Within r2SCAN meta-GGA, Ba3CrNb32O56 in Pm, No. 6 is found to have a theoretical density of 6.25 g/cm3, an energy relative to competing phases of 14 meV atom⁻¹ and an atomisation energy per atom of 6.79 eV/atom. Within r2SCAN+rVV10, ordered GaSb0.5As0.5 in Pna2_1, No. 33 is found to have a theoretical density of 5.52 g/cm3, an energy relative to competing phases of 26 meV atom⁻¹ and an atomisation energy per atom of 3.28 eV/atom. Within r2SCAN meta-GGA, Ba2GaTaO6 in Fm-3m, No. 225 is found to have a theoretical density of 7.88 g/cm3, an energy relative to competing phases of -13 meV atom⁻¹ and an atomisation energy per atom of 6.20 eV/atom. La4O5Te in I-4m2, No. 119 was studied in r2SCAN meta-GGA, where its theoretical density equals 6.18 g/cm3, its energy relative to competing phases equals 67 meV atom⁻¹ and its atomisation energy per atom equals 6.64 eV/atom. Within r2SCAN meta-GGA, BiAl2SbO6 in P4/m, No. 83 is found to have a theoretical density of 6.37 g/cm3, an energy relative to competing phases of 53 meV atom⁻¹ and an atomisation energy per atom of 5.20 eV/atom. Within r2SCAN+rVV10, As4S3 in P213 is found to have a theoretical density of 3.47 g/cm3, an energy relative to competing phases of 31 meV atom⁻¹ and an atomisation energy per atom of 3.18 eV/atom. In the lab, As4S3 (dimorphite (II), Pnma) shows a density of 3.58 g/cm³ (natural mineral). Ca2Sc2O5 in Cmcm, No. 63 was studied in r2SCAN meta-GGA, where its theoretical density equals 3.73 g/cm3, its energy relative to competing phases equals 34 meV atom⁻¹ and its atomisation energy per atom equals 6.48 eV/atom. Li5Tl4Ag4Zn2In5S20 in I-4, No. 82 was studied in r2SCAN+rVV10, where its theoretical density equals 4.70 g/cm3, its energy relative to competing phases equals 29 meV atom⁻¹ and its atomisation energy per atom equals 3.43 eV/atom. Within r2SCAN meta-GGA, Co2AlB2 in Pmmm, No. 47 is found to have a theoretical density of 6.21 g/cm3, an energy relative to competing phases of 126 meV atom⁻¹, an atomisation energy per atom of 5.29 eV/atom and a total density of states (TDOS) at E_F of 0.36 per eV per atom. Within r2SCAN+rVV10, Cs2HgSiTe4 in P2/c, No. 13 is found to have a theoretical density of 5.12 g/cm3, an energy relative to competing phases of 18 meV atom⁻¹ and an atomisation energy per atom of 2.81 eV/atom. tetragonal strontium molybdate(VI) was studied in r2SCAN+U, where its theoretical density equals 4.69 g/cm3 and its energy relative to competing phases equals -251 meV atom⁻¹. In experiments on SrMoO4 (I41/a), the density is 4.662 g/cm³ (298 K). Na2ThBr4Cl2 in P42/mnm was studied in r2SCAN meta-GGA, where its theoretical density equals 3.77 g/cm3, its energy relative to competing phases equals 16 meV atom⁻¹ and its atomisation energy per atom equals 3.82 eV/atom. Within r2SCAN meta-GGA, Be2InSi2N5 in C2, No. 5 is found to have a theoretical density of 4.51 g/cm3, an energy relative to competing phases of 113 meV atom⁻¹ and an atomisation energy per atom of 5.35 eV/atom. alpha-terbium metaborate was studied in r2SCAN meta-GGA, where its theoretical density equals 4.97 g/cm3 and its energy relative to competing phases equals 25 meV atom⁻¹. Within r2SCAN meta-GGA, CaEr3Ir7Si7 in P4/nmm, No. 129 is found to have a theoretical density of 11.47 g/cm3 and a total density of states (TDOS) at E_F of 0.34 per eV per atom. Within r2SCAN meta-GGA, Hf3C2As2 in R-3m, No. 166 is found to have a theoretical density of 11.05 g/cm3, an atomisation energy per atom of 6.52 eV/atom and a total density of states (TDOS) at E_F of 0.221 per eV per atom. SmYO2Br2 in Pmma, No. 51 was studied in r2SCAN meta-GGA, where its theoretical density equals 5.56 g/cm3 and its energy relative to competing phases equals 1 meV atom⁻¹. Within r2SCAN meta-GGA, NbSiP in Pnma, No. 62 is found to have a theoretical density of 5.58 g/cm3, an energy relative to competing phases of 56 meV atom⁻¹, an atomisation energy per atom of 5.51 eV/atom and a total density of states (TDOS) at E_F of 0.15 per eV per atom. SrLaPt6P2 in P4/nmm, No. 129 was studied in r2SCAN meta-GGA, where its theoretical density equals 13.10 g/cm3, its energy relative to competing phases equals -2 meV atom⁻¹, its atomisation energy per atom equals 5.70 eV/atom and its total density of states (TDOS) at E_F equals 0.41 per eV per atom. TiIr7 in Fm-3m was studied in r2SCAN meta-GGA, where its theoretical density equals 20.31 g/cm3, its energy relative to competing phases equals -18 meV atom⁻¹, its atomisation energy per atom equals 7.23 eV/atom and its total density of states (TDOS) at E_F equals 0.57 per eV per atom. Within r2SCAN+D4, Hf2(OH)2C in R-3m is found to have a theoretical density of 9.52 g/cm3 and a total density of states (TDOS) at E_F of 0.156 per eV per atom. Within HSE06+D3, Pr2SeS2 in I-42d, No. 122 is found to have a theoretical density of 5.92 g/cm3 and an energy relative to competing phases of 26 meV atom⁻¹. MnAl3As4 in P-43m was studied in r2SCAN meta-GGA, where its theoretical density equals 3.92 g/cm3, its energy relative to competing phases equals 116 meV atom⁻¹, its atomisation energy per atom equals 3.65 eV/atom and its total density of states (TDOS) at E_F equals 0.33 per eV per atom. Within r2SCAN meta-GGA, Ni3Ga3Bi in P-3m1 is found to have a theoretical density of 8.98 g/cm3, an energy relative to competing phases of 50 meV atom⁻¹, an atomisation energy per atom of 3.83 eV/atom and a total density of states (TDOS) at E_F of 0.34 per eV per atom.